Calculated properties

Formula & System & Functional & Remark & Result \\
\hline
amorphous In-Ga-Zn oxide (In:Ga:Zn = 1:3:2) & Ga atom (bonded to 4 O; 3.16 Å from the defect) at an O vacancy holding one H (charge -1; as H on metal; the missing O was bonded to 2 Ga and 1 Zn; nearest metals Ga at 1.6 Å, Zn at 1.7 Å, Ga at 1.9 Å, Ga at 2.9 Å and Zn at 3.4 Å) & DFT (r2SCAN) & such values missed their lab check; a learned potential made the glass; it may ionize in a larger cell; metals trap two of the electrons, and in HSE06 such forms are almost never as stable as charge +1 & NQCC C_Q for Ga-71 8.5 MHz; quadrupole asymmetry parameter η 0.41 \\
amorphous oxide with a metal composition of In:Ga:Zn = 1:4:1 & Ga atom (bonded to 4 O at 1.82 to 1.85 Å), quenched sample no. 8, free of defects & HSE06 on r2SCAN geometries & such values missed their lab check; a learned potential made the glass & NQCC C_Q for Ga-71 11.7 MHz \\
amorphous In-Ga oxide (In:Ga = 1:5) & Ga atom (bonded to 4 O at 1.85 to 1.88 Å) (the higher in coupling of 2 such), defect-free, quenched sample 5 & HSE06 on r2SCAN geometries & such values missed their lab check; a learned potential made the glass & NQCC C_Q for Ga-71 13.0 MHz \\
amorphous Ga$_2$O$_3$ & Ga atom (bonded to 5 O; 3.10 Å from the defect) at interstitial H (charge -1; as H on metal; nearest metals Ga at 1.5 Å, Ga at 2.4 Å, Ga at 3.1 Å, Ga at 3.2 Å and Ga at 3.3 Å) & HSE06 on r2SCAN geometries & such values missed their lab check; a learned potential made the glass; usually not the lowest form at this charge & NQCC C_Q for Ga-71 11.8 MHz \\
amorphous gallium zinc oxide with an atomic Ga:Zn ratio of 5:1 & Ga atom (bonded to 4 O at 1.81 to 1.85 Å) (the 3rd highest in coupling of 3 such), quenched sample no. 6, free of defects & HSE06 on r2SCAN geometries & such values missed their lab check; a learned potential made the glass & NQCC C_Q for Ga-71 -14.5 MHz \\
low-density amorphous InGaZnO$_4$ (5.24 g/cm³) & Ga atom (bonded to 5 O; 3.85 Å from the defect) at an O vacancy with one H 2.6 Å away (charge -1; as H on metal; the missing O was bonded to 2 In and 2 Zn; the metals nearest to the vacant site are In at 1.6 Å, In at 2.0 Å, Zn at 2.2 Å, Zn at 2.3 Å and Ga at 3.4 Å) & LAK on r2SCAN geometries & such values missed their lab check; a learned potential made the glass; metals trap two of the electrons, and in HSE06 such forms are almost never as stable as charge +1 & NQCC C_Q for Ga-71 -16.9 MHz \\
amorphous oxide with a metal composition of In:Ga:Zn = 3:2:1 & Ga atom (bonded to 4 O; 3.70 Å from the defect) at an O vacancy (charge +2; the missing O was bonded to 1 In, 1 Ga and 2 Zn; nearest metals In at 2.2 Å, Zn at 2.3 Å, Ga at 2.5 Å, Zn at 2.6 Å and In at 3.6 Å) & DFT (r2SCAN) & such values missed their lab check; a learned potential made the glass; includes a lasting rearrangement of the glass & NQCC C_Q for Ga-71 3.7 MHz; quadrupole asymmetry parameter η 0.76 \\
amorphous oxide with a metal composition of In:Ga:Zn = 1:1:4 & Ga atom (bonded to 4 O and 1 H; to 5 O without the defect; 1.74 Å from the defect) at an O vacancy holding one H (charge -1; as H on metal; the missing O was bonded to 2 Ga and 2 Zn; nearest metals Zn at 1.3 Å, Ga at 1.9 Å, Ga at 2.4 Å, Zn at 2.5 Å and Zn at 2.9 Å) & LAK on r2SCAN geometries & such values missed their lab check; a learned potential made the glass; metals trap two of the electrons, and in HSE06 such forms are almost never as stable as charge +1 & NQCC C_Q for Ga-71 -8.4 MHz \\
amorphous gallium zinc oxide with an atomic Ga:Zn ratio of 2:1 & Ga atom (bonded to 4 O; 3.60 Å from the defect) at an O vacancy holding one H (charge +1; as H on metal; the missing O was bonded to 3 Ga; nearest metals Ga at 1.6 Å, Ga at 2.2 Å, Ga at 2.7 Å, Zn at 3.2 Å and Ga at 3.5 Å) & HSE06 on r2SCAN geometries & such values missed their lab check; a learned potential made the glass & NQCC C_Q for Ga-71 17.6 MHz \\
amorphous oxide with a metal composition of In:Ga:Zn = 1:3:6 & Ga atom (bonded to 4 O; 2.89 Å from the defect) at an O vacancy holding two H (charge +2; as one H on metal and a hydroxyl; the missing O was bonded to 2 Ga and 1 Zn; nearest metals Ga at 1.8 Å, Ga at 1.9 Å, Zn at 2.6 Å, Zn at 3.2 Å and Ga at 3.4 Å) & LAK on r2SCAN geometries & such values missed their lab check; a learned potential made the glass & NQCC C_Q for Ga-71 20.2 MHz \\
amorphous gallium zinc oxide with an atomic Ga:Zn ratio of 1:1 & Ga atom (bonded to 5 O at 1.83 to 2.33 Å), quenched sample no. 8, free of defects & DFT (r2SCAN) & such values missed their lab check; a learned potential made the glass & NQCC C_Q for Ga-71 20.7 MHz; quadrupole asymmetry parameter η 0.83 \\
amorphous oxide with a metal composition of In:Ga:Zn = 2:3:1 & Ga atom (bonded to 4 O; to 5 O without the defect; 2.06 Å from the defect) at an O vacancy holding one H (charge +1; as H on metal; the missing O was bonded to 1 In, 1 Ga and 2 Zn; nearest metals Zn at 1.9 Å, Zn at 2.0 Å, Ga at 2.1 Å, In at 2.4 Å and In at 3.3 Å) & LAK on r2SCAN geometries & such values missed their lab check; a learned potential made the glass & NQCC C_Q for Ga-71 45.7 MHz \\
amorphous In-Ga oxide (In:Ga = 1:2) & Ga atom (neighbours O at 1.82, 1.95, 2.05 and 2.18 Å; H at 1.54 Å; nearest metal Ga at 2.74 Å; 1.54 Å from the defect) at an O vacancy holding one H (charge -1; as H on metal; the missing O was bonded to 1 In and 2 Ga; nearest metals Ga at 1.5 Å, In at 1.6 Å, Ga at 2.3 Å, Ga at 3.3 Å and In at 3.4 Å) & LAK on r2SCAN geometries & such values missed their lab check; a learned potential made the glass; metals trap two of the electrons, and in HSE06 such forms are almost never as stable as charge +1 & NQCC C_Q for Ga-71 -33.8 MHz; quadrupole asymmetry parameter η 0.42 \\
amorphous indium gallium oxide with an atomic In:Ga ratio of 2:1 & Ga atom (bonded to 5 O; to 4 O without the defect; 3.33 Å from the defect) at an O vacancy (charge +2; the missing O was bonded to 3 In; nearest metals In at 1.8 Å, In at 2.1 Å, In at 2.5 Å, In at 3.3 Å and Ga at 3.3 Å) & DFT (r2SCAN) & such values missed their lab check; a learned potential made the glass; includes a lasting rearrangement of the glass & NQCC C_Q for Ga-71 -15.1 MHz; quadrupole asymmetry parameter η 0.69 \\
amorphous gallium zinc oxide with an atomic Ga:Zn ratio of 1:2 & Ga atom (bonded to 5 O at 1.88 to 2.02 Å), quenched sample no. 6, free of defects & DFT (r2SCAN) & such values missed their lab check; a learned potential made the glass & NQCC C_Q for Ga-71 22.0 MHz; quadrupole asymmetry parameter η 0.24 \\
amorphous oxide with a metal composition of In:Ga:Zn = 2:1:1 & Ga atom (bonded to 5 O; to 4 O without the defect; 3.97 Å from the defect) at interstitial H (charge -1; as a hydroxyl; nearest metals In at 2.4 Å, Ga at 2.5 Å, In at 2.8 Å, In at 2.8 Å and In at 3.2 Å) & DFT (r2SCAN) & such values missed their lab check; a learned potential made the glass; it may ionize in a larger cell; metals trap two of the electrons, and in HSE06 such forms are almost never as stable as charge +1; includes a lasting rearrangement of the glass & NQCC C_Q for Ga-71 -13.2 MHz; quadrupole asymmetry parameter η 0.73 \\